Computed values

We ran r2SCAN+SOC on Ta substituting for Nb in NbIr (P4/mmm) (1 in 16) and found that its density of states within about 0.4 eV of the Fermi level is 0.808 states/eV per atom.

When PtZr₆Sb₂ (P31m) is calculated with r2SCAN, the density of states within about 0.4 eV of the Fermi level is 0.660 states/eV per atom.

We ran r2SCAN+SOC on an indium substitutional on tin (6-fold site) in Sn₆V₆Y (P6/mmm) (5.56% In) and found that its density of states within about 0.4 eV of the Fermi level is 0.582 states/eV per atom.

We ran PBEsol on Zn₁₁Sr (I4₁/amd) and found that its density of states within about 0.4 eV of the Fermi level is 0.193 states/eV per atom.

We ran optB86b-vdW on a tin substitutional on cobalt in Co₂Ta (Fd3̄m) (1 in 16) and found that its density of states within about 0.4 eV of the Fermi level is 1.339 states/eV per atom, its net spin moment of the cell is 0.004 μB and its largest spin moment on one atom is 0.003 μB.

We ran r2SCAN+SOC on a nitrogen substitutional on carbon (next to 3 Si and 1 W) in WSi₅C₆ (P2) (1 in 12) and found that its density of states within about 0.4 eV of the Fermi level is 0.386 states/eV per atom.

We ran r2SCAN on a neutral vacant titanium site (site 1 of 2) in IrTi₃ (Immm) (36-atom cell) and found that its density of states within about 0.4 eV of the Fermi level is 0.999 states/eV per atom.

We ran LDA on substitutional copper in A7 Sb (1 in 32) and found that its density of states within about 0.4 eV of the Fermi level is 0.322 states/eV per atom.

When GaRh₃CaGe (P6̄m2) is calculated with r2SCAN+rVV10, the density of states within about 0.4 eV of the Fermi level is 0.459 states/eV per atom.

When HfNi4Al3 (R-3m) is calculated with LDA, the density of states within about 0.4 eV of the Fermi level is 0.527 states/eV per atom.

We ran HSE06 on Pt₄La₃Ge₂ (C2/m) and found that its density of states within about 0.4 eV of the Fermi level is 0.537 states/eV per atom.

We ran r2SCAN+SOC on 4H-Ag and found that its density of states within about 0.4 eV of the Fermi level is 0.268 states/eV per atom.

We ran LDA on Al₅Zn₃ (R3̄m) and found that its density of states within about 0.4 eV of the Fermi level is 0.346 states/eV per atom.

When TaSe₂ (P6̄m2) is calculated with LDA, the density of states within about 0.4 eV of the Fermi level is 0.679 states/eV per atom.

When a neutral hydrogen interstitial in Pt₆MnY (P4/mmm) (32-atom cell) is calculated with HSE06, the density of states within about 0.4 eV of the Fermi level is 0.449 states/eV per atom, the spin polarisation near the Fermi level is -1.47 %, the net spin moment of the cell is 23.36 μB and the largest spin moment on one atom is 4.378 μB.

We ran r2SCAN on Cr₂LuLaCSi₂ (Cmcm) and found that its density of states within about 0.4 eV of the Fermi level is 0.683 states/eV per atom and its energy of mixing from La2Cr2CSi2 and Lu2Cr2CSi2 in the I4/mmm structure is 29.81 meV/atom.

When a neutral vacant yttrium site in Sc₄Y₂Ge₃O₂ (I4/mmm) (33-atom cell) is calculated with HISS, the density of states within about 0.4 eV of the Fermi level is 0.296 states/eV per atom.

When an indium substitutional on silicon (9-fold site) in Ni₆LaSi₄ (P6̄m2) (1 in 12) is calculated with r2SCAN+rVV10, the density of states within about 0.4 eV of the Fermi level is 0.538 states/eV per atom.

We ran TM on a neutral vacant nickel site in Ni₂BaSi (P6₃/mmc) (32-atom cell) and found that its density of states within about 0.4 eV of the Fermi level is 0.713 states/eV per atom.

When Bi substituting for Sb in AuSb (R-3m) (1 in 14) is calculated with r2SCAN, the density of states within about 0.4 eV of the Fermi level is 0.441 states/eV per atom.

When an arsenic substitutional on antimony in Ti₂SbS (R3m) (1 in 16) is calculated with HSE12, the density of states within about 0.4 eV of the Fermi level is 0.447 states/eV per atom.

We ran HSE06 on Ga substituting for Zn in LaAu4ZnAl2 (R-3m) (1 in 4) and found that its density of states within about 0.4 eV of the Fermi level is 0.345 states/eV per atom.

We ran PBEsol on Sn₃Ge₆Si (Cm) and found that its density of states within about 0.4 eV of the Fermi level is 0.064 states/eV per atom.

When NbTi₃S₈ (P3̄m1) is calculated with rev-vdW-DF2, the density of states within about 0.4 eV of the Fermi level is 0.389 states/eV per atom and the energy of mixing from TiS2 and NbS2 in the P-3m1 structure is 0.914 meV/atom.

When Ti6Al2P (P-62m) is calculated with PBEsol, the density of states within about 0.4 eV of the Fermi level is 0.939 states/eV per atom.

When AlCuNiNb (I4̄m2) is calculated with r2SCAN, the density of states within about 0.4 eV of the Fermi level is 0.517 states/eV per atom, the shear modulus (Hill average) is 57.13 GPa, the Young's modulus (Hill average) is 155.2 GPa, the Poisson's ratio (Hill average) is 0.359, the longitudinal speed of sound in a polycrystal is 5.905 km/s and the transverse speed of sound in a polycrystal is 2.772 km/s.

We ran mBEEF on a neutral niobium antisite on the aluminum site (next to 8 Al and 4 Mo) in Al₁₂Mo₂NbTi (I4/mmm) (32-atom cell) and found that its density of states within about 0.4 eV of the Fermi level is 0.352 states/eV per atom.

When Sc2GeTe (R3m) is calculated with vdW-DF3-opt1, the density of states within about 0.4 eV of the Fermi level is 0.367 states/eV per atom.

We ran vdW-DF-cx on a neutral vacant aluminum site in AlPt₇ (Fm3̄m) (32-atom cell) and found that its density of states within about 0.4 eV of the Fermi level is 1.025 states/eV per atom.

We ran r2SCAN-L on a titanium substitutional on vanadium (site 1 of 2) in V₂NbTa₃C₆ (P4mm) (1 in 8) and found that its density of states within about 0.4 eV of the Fermi level is 0.417 states/eV per atom.

When a lithium substitutional on copper (site 1 of 2) in GaInCu₆ (P6̄m2) (1 in 36) is calculated with r2SCAN, the density of states within about 0.4 eV of the Fermi level is 0.287 states/eV per atom.

We ran HSE06 on a neutral vacant nickel site in GaNi₄Sc (F4̄3m) (24-atom cell) and found that its density of states within about 0.4 eV of the Fermi level is 0.476 states/eV per atom.